Computed values

WC gives PtHg₂ intermetallic in P4/mmm (uniaxial [110] strain of +3%, laterally clamped) an average DOS within approximately ±0.2 eV of the Fermi level of 0.340 states/eV per atom and a Fermi velocity averaged over the Fermi surface of 9.094 10⁵ m/s.
DFT (PBE) predicts that Ag₃In₃BiSb (silver indium bismuth antimonide) in Pm has an average DOS within approximately ±0.2 eV of the Fermi level of 0.439 states/eV per atom.